DFT results

formula  system  functional  remark  result
complexation reaction [ReO2F2(OH)(H2O)] + HF ⇌ [ReO2F3(H2O)] + H2O in aqueous medium  -  PBE0-D3(BJ)/SMD//B3LYP-D4 with no outer waters  not checked against measurements, and ωB97M-V/SMD's mean absolute error on binding constants is 8.1 log units  log10 equilibrium constant (25 °C) 0.0
aqueous equilibrium [ZrCl(OH)(H2O)6]²⁺ + Cl⁻ + H⁺ ⇌ [ZrCl2(H2O)6]²⁺ + H2O  -  LC-ωPBE-D3(BJ)/SMD//B3LYP-D4 with no outer waters and a literature proton hydration energy  not checked against measurements, and ωB97M-V/SMD's mean absolute error on binding constants is 8.1 log units  log10 equilibrium constant (25 °C) 3.4
solution equilibrium [TiO(OH)4]^2- + C3H4O4 <=> [TiO(C3H2O4)(OH)2]^2- + 2 H2O with water as the solvent  ligand, in any protonation state: malonate  r2SCAN-D4/SMD//B3LYP-D4 with no outer waters  not checked against measurements, and ωB97M-V/SMD's mean absolute error on binding constants is 8.1 log units  log10 equilibrium constant (25 °C) 21.1
the aqueous equilibrium [TiO(OH)4]²⁻ + C2H2O4 ⇌ [TiO(C2O4)(OH)2]²⁻ + 2 H2O  ligand, in any protonation state: oxalate  ωB97M-V/C-PCM//B3LYP-D4 with no outer waters  not checked against measurements, and ωB97M-V/SMD's mean absolute error on binding constants is 8.1 log units  log10 equilibrium constant (25 °C) 30.9
the aqueous equilibrium [Ge(H3SiO4)(OH)3] + H4SiO4 ⇌ [Ge(H3SiO4)2(OH)2] + H2O  ligand, in any protonation state: silicate  ωB97M-V/SMD//B3LYP-D4 with 12 explicit outer waters  not checked against measurements, and ωB97M-V/SMD's mean absolute error on binding constants is 1.8 log units  log10 equilibrium constant (25 °C) -1.4; ΔrG° at 25 °C 7.8 kJ/mol
complexation reaction [RuO2F(OH)(H2O)] + HF ⇌ [RuO2F2(H2O)] + H2O in aqueous medium  -  ωB97M-V/C-PCM//B3LYP-D4 with no outer waters  not checked against measurements, and ωB97M-V/SMD's mean absolute error on binding constants is 8.1 log units  log10 equilibrium constant (25 °C) -1.4
H⁺-consuming complexation of aqueous [Hf(OH)4(H2O)2] by H2NSO3⁻ yielding [Hf(H2NSO3)(OH)3(H2O)2] and H2O  ligand, in any protonation state: sulfamate  ωB97M-V/SMD//B3LYP-D4 with no outer waters and a literature proton hydration energy  not checked against measurements, and ωB97M-V/SMD's mean absolute error on binding constants is 8.1 log units  log10 equilibrium constant (25 °C) 4.7; ΔrG° at 25 °C -26.7 kJ/mol
the aqueous equilibrium [Si(C3H2O4)(OH)3]⁻ + C3H4O4 ⇌ [Si(C3H2O4)2(OH)(H2O)]⁻ + H2O  ligand, in any protonation state: malonate  PBE0-D3(BJ)/SMD//B3LYP-D4 with 12 explicit outer waters  not checked against measurements, and ωB97M-V/SMD's mean absolute error on binding constants is 1.8 log units  log10 equilibrium constant (25 °C) 1.7
reaction of [WO3(OH)]⁻ with C4H6O6 in water to give [WO2(C4H4O6)(OH)]⁻ and H2O  ligand, in any protonation state: L-tartrate  PBE0-D3(BJ)/SMD//B3LYP-D4 with 12 explicit outer waters  not checked against measurements, and ωB97M-V/SMD's mean absolute error on binding constants is 1.8 log units  log10 equilibrium constant (25 °C) 5.2
the aqueous equilibrium [Hf(OH)2(H2O)6]²⁺ + C3H4O4 ⇌ [Hf(C3H2O4)(H2O)6]²⁺ + 2 H2O  ligand, in any protonation state: malonate  LC-ωPBE-D3(BJ)/SMD//B3LYP-D4 with no outer waters  not checked against measurements, and ωB97M-V/SMD's mean absolute error on binding constants is 8.1 log units  log10 equilibrium constant (25 °C) 7.9
complexation reaction [SnF(OH)3(H2O)2] + HF ⇌ [SnF2(OH)2(H2O)2] + H2O in aqueous medium  -  PBE0-D3(BJ)/SMD//B3LYP-D4 with 12 explicit outer waters  not checked against measurements, and ωB97M-V/SMD's mean absolute error on binding constants is 1.8 log units  log10 equilibrium constant (25 °C) 5.3
exchange equilibrium [GeF5(OH)]^2- + HF <=> [GeF6]^2- + H2O in aqueous medium  -  ωB97M-V/C-PCM//B3LYP-D4 with no outer waters  not checked against measurements, and ωB97M-V/SMD's mean absolute error on binding constants is 8.1 log units  log10 equilibrium constant (25 °C) 9.0
the aqueous equilibrium [TaO(OH)3(H2O)2] + C2H2O4 ⇌ [Ta(C2O4)(OH)3(H2O)] + 2 H2O  ligand, in any protonation state: oxalate  r2SCAN-D4/SMD//B3LYP-D4 with no outer waters  not checked against measurements, and ωB97M-V/SMD's mean absolute error on binding constants is 8.1 log units  log10 equilibrium constant (25 °C) 13.2
aqueous-phase complexation reaction WO2(OH)2(H2O)2 + C3H6O3 ⇌ WO(C3H4O3)(OH)2(H2O) + 2 H2O  ligand, in any protonation state: L-lactate  ωB97M-V/SMD//B3LYP-D4 with 12 explicit outer waters  not checked against measurements, and ωB97M-V/SMD's mean absolute error on binding constants is 1.8 log units  log10 equilibrium constant (25 °C) 2.5; ΔrG° at 25 °C -14.1 kJ/mol
the aqueous equilibrium [Ti(OH)4(H2O)2] + H3P2O7⁻ + H⁺ ⇌ [TiO(H2P2O7)(H2O)3] + 2 H2O  ligand, in any protonation state: pyrophosphate  ωB97M-V/SMD//B3LYP-D4 with 12 explicit outer waters plus a DLPNO-CCSD(T) correction found without them  not checked against measurements, and ωB97M-V/SMD's mean absolute error on binding constants is 1.8 log units; a species often fell apart among outer waters  log10 equilibrium constant (25 °C) 22.1
the aqueous equilibrium [TeOF3(OH)2]⁻ + HF ⇌ [TeOF4(OH)]⁻ + H2O  -  r2SCAN-D4/SMD//B3LYP-D4 with 12 explicit outer waters  not checked against measurements, and ωB97M-V/SMD's mean absolute error on binding constants is 1.8 log units  log10 equilibrium constant (25 °C) -2.6